HSE06 run on rock-salt MgTe, neutral Te vacancy (VTe), 54-atom supercell finished: theoretical max. energy gap near E_F = 1.146 eV, theoretical E_gap (HOMO-LUMO) = 0.061 eV [expt.: undoped MgTe (phase not stated): band gap 3.49 eV]
WC run on SnSi2 in Imm2, (010) surface, 6.2 Å film, hydrogen-capped finished: ionization potential (IP) = 4.8 eV
PW91 run on Cd₃TeSe₂ in Cmc2₁, orthorhombic finished: theoretical energy gap = 0.2 eV
PBEsol run on Sc₂AlGaSiO₈ in Cm, monoclinic finished: effective mass of electrons = 0.91 m_e